DFT results

the reaction C2H4* → CH2CH* + H* on Al/Sc-terminated Al3Sc(111) precovered with 13.8 N per nm², 1.16 nm² cell; r²SCAN+rVV10//rev-vdW-DF2 (remark: the same calculation in rev-vdW-DF2 missed its lab check on clean surfaces' barriers; the surface itself rearranges; the layer rearranges into a higher form than its reference, and a lower one may exist; the layer rearranges into a lower form than its reference; the layer has a lower arrangement that the search missed; the barrier may be too high, as the path starts above the reactants' lowest state; counts from the reactant's rearranged layer; the top may be too high, as its layer is in a higher form than the reactant's; the layer is metastable); reverse activation barrier from the separately adsorbed products 2.06 eV
loss of one Cl atom from adsorbed SiH$_{2}$Cl to the W(110) surface, leaving SiH$_{2}$* and Cl*; rev-vdW-DF2; d$_{TS}$(Si-Cl), breaking bond 2.52 angstrom; TS imaginary mode frequency with a frozen slab (absolute value) 113 cm⁻¹; total net Bader charge of the adsorbed species in the TS geometry -0.67 e; ΔZPE‡ (forward) -0.01 eV
gaseous BMe2(CH2tBu); PBE0-D3(BJ); shortest B-C bond in the coordination sphere of the central atom 1.570 angstrom; maximum centre–ligand B–C bond distance 1.574 angstrom; intrinsic atomic orbital (IAO) charge of the central B atom 0.38 e; central-atom B charge from Bader charge analysis 2.00 e
Si2H6 adsorbed on Ni-terminated δ-Ni2Si(100) (axes b < a < c); RPBE//rev-vdW-DF2 (remark: the same calculation in rev-vdW-DF2 missed its lab check); energy of adsorption (negative = exothermic) -2.06 eV; formation energy relative to SiH$_{4}$(g) and H$_{2}$(g) -1.94 eV
the reaction CH3Br* → CH3* + Br* on Si-terminated C54-TiSi2(111); harmonic transition-state theory on optB88-vdW//rev-vdW-DF2 (remark: the same calculation in rev-vdW-DF2 missed its lab check on barriers); log10(k$_{1}$/s⁻¹), forward step, T = 200 °C 5.3; log10(k$_{1}$/s⁻¹), forward step, T = 300 °C 6.7; log10(k$_{1}$/s⁻¹), forward step, T = 400 °C 7.6; base-10 logarithm of the per-site reverse rate constant in s⁻¹ at 300 °C and unit coverages -3.7; log10 of the reaction probability per incident gas molecule at 300 °C -5.1
a-SiO$_{2}$ (4.1 Si-CH$_{3}$/nm²), reaction Ru(tmm)(CO)3 → RuC7H6O3(CH3)* (in which the surface's Si-C bond parts, with what it took from the surface in brackets; Ru(tmm)(CO)3 = tricarbonyl(trimethylenemethane)ruthenium), 1.45 nm² slab cell, gas phase at 10 Pa; transition-state theory on optB88-vdW//r²SCAN+rVV10 (remark: r2SCAN+rVV10 missed its lab check on sticking probabilities; may include the release of crowding strain; one patch of a glass that a learned potential made; the saddle may be that of another motion; the slab may have a lower form; with estimated vibrations); log10 of the forward rate constant from the adsorbed state (s⁻¹) at 250 °C -18.5
HF adsorbed on amorphous Al2O3 with 7.2 F per nm², coverage 0.90 per nm², reacted: split into F (on Al) and H (on O), 1 F-H bond opened; rev-vdW-DF2//r²SCAN+rVV10 (remark: not checked against measurements; one small patch, and a learned potential made the glass; the surface is metastable, as it has a lower form; other products may be lower); E$_{ads}$ for reactive adsorption from the gas phase (negative if exothermic) -1.63 eV
diamond cubic Si (space group Fd-3m), interstitial Pt, charge +1, spin 1/2, about C2h symmetry, nucleus: Si with 4 Si at 2.32 to 2.60 Å and 1 Pt at 2.41 Å, 2.6 Å from the atom with the most spin, mean of 4 alike; DD-PBE0 on HSE06 geometries (remark: probably depends on the cell's size); spin-up minus spin-down electron count in the atom's Voronoi cell 0.023 electrons